Simulation summary

| Crystal | Space group | System | Theory | Result |
|---|---|---|---|---|
| orthorhombic Cd1 La1 Y2 | Pmm2 | - | PBEsol | density of states within about 0.2 eV of the Fermi level 1.217 states/eV per atom; mean Fermi velocity 2.348 10⁵ m/s; shear modulus (Hill average) 22.93 GPa; Young's modulus (Hill average) 58.40 GPa; Drude plasma energy (mean over directions) 2.788 eV; resistivity times mean free path, ρλ (mean over directions) 18.95 10⁻¹⁶ Ω m² |
| tetragonal Al2 Pt3 Sc1 | P4/mmm | - | HISS | density of states within about 0.2 eV of the Fermi level 0.326 states/eV per atom |
| rhombohedral Al1 In3 Se6 | R3 | +1.5% biaxial strain in the (0001) plane | PBEsol | density of states within about 0.2 eV of the Fermi level 0.126 states/eV per atom; energy relative to the unstrained cell 4.262 meV/atom; mean in-plane stress, positive in tension 1.854 GPa |
| cubic titanium nitride | Pm-3m | - | LDA | density of states within about 0.2 eV of the Fermi level 0.754 states/eV per atom; largest spin moment on one atom 0.000 μB |
| tetragonal Au3 Hf2 Li1 | P4mm | on the lattice of Hf2Au3Cu | PBEsol | density of states within about 0.2 eV of the Fermi level 0.511 states/eV per atom; Drude plasma energy (mean over directions) 2.873 eV; Drude plasma energy (in the basal plane) 3.233 eV; Drude plasma energy (along c) 1.965 eV; resistivity times mean free path, ρλ (mean over directions) 25.00 10⁻¹⁶ Ω m²; resistivity times mean free path, ρλ (in the basal plane) 20.57 10⁻¹⁶ Ω m² |
| orthorhombic dicalcium cuprate | Immm | -2% uniaxial strain along [100] | PBEsol | density of states within about 0.2 eV of the Fermi level 0.116 states/eV per atom; energy relative to the unstrained cell 2.739 meV/atom; uniaxial stress, positive in tension -3.658 GPa |
| cubic C1 Ti1 Zr3 | Pm-3m | - | WC | density of states within about 0.2 eV of the Fermi level 1.211 states/eV per atom |
| Heusler TiNi2Ga | - | - | WC | density of states within about 0.2 eV of the Fermi level 0.833 states/eV per atom; mean Fermi velocity 2.785 10⁵ m/s |